First-principles data

Q: What does HSE06 ΔSCF on r²SCAN geometries give for a Ga atom (neighbours O at 1.82, 1.84, 1.86 and 1.87 Å; nearest metal Zn at 2.98 Å; 1.94 Å from the defect) at an O vacancy (charge +2; the missing O was bonded to 1 In and 2 Ga; nearest metals Ga at 1.9 Å, Ga at 2.2 Å, In at 2.3 Å, Zn at 2.8 Å and Zn at 2.9 Å) in non-crystalline InGaZnO₄ (remark: not checked against measurements; a learned potential made the glass; without the cell's charged background, about 0.2 eV higher per unit of positive charge)?
A: The gallium 2p core-level binding energy minus its mean value in the film without defects is 0.17 eV.